First-principles data

* NbS2Br2 in C2/m, No. 12: r²SCAN+rVV10 formation energy from the elements -1.01 eV/atom
* TbRhGe in Pnma, No. 62: r2SCAN ρ 9.87 g/cc, energy relative to competing phases -28 meV atom⁻¹, DOS at EF 0.42 per eV per atom